DFT results

formula & method & remark & result \\
\hline
elementary step CH$_{2}$C* + * → CHC* + H* on NbSi$_{2}$(10-12) with Si termination & rev-vdW-DF2 & - & length of the breaking C-H bond in the transition state 1.48 Å; imaginary frequency of the transition state (magnitude, rigid slab) 843 cm^-1; net Bader charge of the adsorbate at the transition state -2.37 e; zero-point energy contribution to the forward activation barrier -0.14 eV \\
reaction between adsorbed CH and one oxygen adatom giving adsorbed OH and a carbon adatom on the (10-11) face of ruthenium & rev-vdW-DF2 & - & length of the breaking C-H bond in the transition state 1.45 Å; H-O separation at the saddle point for the nascent bond 1.33 Å; imaginary frequency of the transition state (magnitude, rigid slab) 1765 cm^-1; net Bader charge of the adsorbate at the transition state -1.32 e; zero-point energy contribution to the forward activation barrier -0.15 eV \\
the reaction CH2CCH* → CH2CC* + H* on Ir(211) & rev-vdW-DF2 & - & length of the breaking C-H bond in the transition state 1.50 Å; imaginary frequency of the transition state (magnitude, rigid slab) 775 cm^-1; net Bader charge of the adsorbate at the transition state -0.50 e; zero-point energy contribution to the forward activation barrier -0.15 eV \\
the reaction cyclo[CCCH2CHCHCHCHCH]* → cyclo[CCCHCHCHCHCHCH]* + H* on Si-terminated IrSi(011) (axes b < a < c) & rev-vdW-DF2 & the barrier may be far too high, as the path may not begin at the reactant's lowest pose & length of the breaking C-H bond in the transition state 1.61 Å; imaginary frequency of the transition state (magnitude, rigid slab) 744 cm^-1; net Bader charge of the adsorbate at the transition state -1.32 e; zero-point energy contribution to the forward activation barrier -0.19 eV \\
the reaction CH3N(CH3)CH2CHNCH3* → CH3N(CH3)CH2CNCH3* + H* on Si-terminated CoSi2(111) & rev-vdW-DF2 & - & length of the breaking C-H bond in the transition state 1.57 Å; imaginary frequency of the transition state (magnitude, rigid slab) 803 cm^-1; net Bader charge of the adsorbate at the transition state -1.21 e; zero-point energy contribution to the forward activation barrier -0.13 eV \\
(CH$_{3}$)$_{3}$CN* → CH$_{3}$C(CH$_{2}$)(CH$_{3}$)N* + H* on the N-terminated ε-TaN(10-11) surface & rev-vdW-DF2 & - & length of the breaking C-H bond in the transition state 1.50 Å; imaginary frequency of the transition state (magnitude, rigid slab) 1134 cm^-1; net Bader charge of the adsorbate at the transition state -1.05 e; zero-point energy contribution to the forward activation barrier -0.13 eV \\
decomposition of chemisorbed or physisorbed CH$_{3}$NH$_{2}$ to surface-bound CH$_{2}$NH$_{2}$ and H on Co/Si-terminated CoSi(100) & rev-vdW-DF2 & - & length of the breaking C-H bond in the transition state 1.54 Å; imaginary frequency of the transition state (magnitude, rigid slab) 840 cm^-1; net Bader charge of the adsorbate at the transition state -0.25 e; zero-point energy contribution to the forward activation barrier -0.16 eV \\
reaction MoH2Cp2* → MoH2(cyclo[CCHCHCHCH])(Cp)* + H* on Si-terminated tetragonal MoSi2(112) & rev-vdW-DF2 & the surface itself rearranges; the barrier may be too low, as DFT didn't follow the whole path; a much lower path may exist & length of the breaking C-H bond in the transition state 1.58 Å; imaginary frequency of the transition state (magnitude, rigid slab) 568 cm^-1; net Bader charge of the adsorbate at the transition state -0.70 e; zero-point energy contribution to the forward activation barrier -0.18 eV \\
*CH$_{3}$NC(CH$_{3}$)O → *CH$_{3}$C(O)NCH$_{2}$ + *H over Ni(111) & rev-vdW-DF2 & - & length of the breaking C-H bond in the transition state 1.53 Å; imaginary frequency of the transition state (magnitude, rigid slab) 988 cm^-1; net Bader charge of the adsorbate at the transition state -0.59 e; zero-point energy contribution to the forward activation barrier -0.17 eV \\
the reaction CH3NHCCH2* → CH2CNHCH2* + H* on Rh(111) & rev-vdW-DF2 & - & length of the breaking C-H bond in the transition state 1.51 Å; imaginary frequency of the transition state (magnitude, rigid slab) 906 cm^-1; net Bader charge of the adsorbate at the transition state -0.11 e; zero-point energy contribution to the forward activation barrier -0.22 eV \\
decomposition of chemisorbed or physisorbed CH$_{3}$CH$_{2}$CHC to surface-bound CH$_{3}$CHCHC and H on Al/Ir-terminated IrAl(110) & rev-vdW-DF2 & - & length of the breaking C-H bond in the transition state 1.58 Å; imaginary frequency of the transition state (magnitude, rigid slab) 712 cm^-1; net Bader charge of the adsorbate at the transition state -0.69 e; zero-point energy contribution to the forward activation barrier -0.18 eV \\
decomposition of chemisorbed or physisorbed Rh(C$_{2}$H$_{5}$)(PF$_{3}$)$_{2}$ to surface-bound Rh(C$_{2}$H$_{4}$)(PF$_{3}$)$_{2}$ and H on Al/Rh-terminated RhAl(110) & rev-vdW-DF2 & - & length of the breaking C-H bond in the transition state 1.61 Å; imaginary frequency of the transition state (magnitude, rigid slab) 948 cm^-1; net Bader charge of the adsorbate at the transition state -0.95 e; zero-point energy contribution to the forward activation barrier -0.17 eV \\